DFT results

Task: estimate the r2SCAN+rVV10 result for a freestanding (101)-oriented tetragonal Hf0.5Zr0.5O2 (P42/nmc) thin film with a thickness of 5 cation layers (indexed on a 3.6 × 3.6 × 5.2 Å cell, Hf and Zr in alternate planes, in-plane lattice relaxed, with areas as cut, bare) (remark: not checked against measurements; the k-mesh can miss a band edge).
Answer: ionization potential (IP) at the face with the higher vacuum level 7.46 eV, lower of the two faces' vacuum levels minus the valence band edge energy 7.32 eV, electron affinity χ on the side with the higher vacuum level 3.00 eV, χ (surface with lower E_vac) 2.87 eV and computed band-gap energy (counting any surface states) 4.46 eV

Q: What does r2SCAN+rVV10 give for a free-standing (-111) film of 5 cation layers cut from monoclinic (P21/c) HfO2 (bare) (remark: the same calculation in HSE06 missed its lab check; the k-mesh can miss a band edge)?
A: The IE from the bulk valence band edge (two-face mean) is 7.28 eV.

Q: What does r2SCAN+rVV10 give for a free-standing (010) film of 6 cation layers cut from polar orthorhombic (Pca21) ZrO2 (polar axis c, with 1 × (O replaced by 2 Cl) on each face per 27 Å² cell) (remark: the same calculation in HSE06 missed its lab check; the k-mesh can miss a band edge)?
A: The IE from the bulk valence band edge (two-face mean) is 8.91 eV.